First-principles data

MgSnAs2, (11-20) film, about 9 Å thick (on the ordered crystal's own axes) by DFT (PBE) -> lattice parameter a 7.452 angstrom, length of lattice vector b 7.511 angstrom, average nearest-neighbor distance ⟨d<sub>NN</sub>⟩ 2.582 angstrom, thickness between the outermost atoms 7.436 angstrom
α-quartz BeF2 in P3121, (0001) surface, 5.3 Å film by DFT-LDA -> calculated direct gap E<sub>g</sub>,dir 7.039 eV
Sn<sub>2</sub>GeSiO<sub>8</sub> in #5 by MACE-MPA-0 (machine-learned potential) -> Debye temperature from elastic constants 282.1 K
1T-TiSe2 in P-3m1, neutral Ti vacancy, 27-atom cell, Se-rich by vdW-DF-cx -> defect formation enthalpy ΔH<sub>f</sub> 1.8 eV
InGaYN<sub>3</sub> in #9 by DFT (PBE) -> static k value 13
lautite (CuAsS), (010) surface plane, 5.6 Å thin film by DFT (PBEsol) -> ionization potential 5.0 eV
Zn<sub>2</sub>CdMgO<sub>4</sub> in #8 by MACE-MPA-0 (machine-learned potential) -> bulk modulus B<sub>0</sub> 107 GPa
Ti<sub>2</sub>SiGe in #10, neutral Ti monovacancy, 24-atom simulation cell by DFT (PBE) -> mean radial displacement of the defect's first coordination shell (positive outward) -0.034 angstrom, maximum host-atom displacement 0.110 angstrom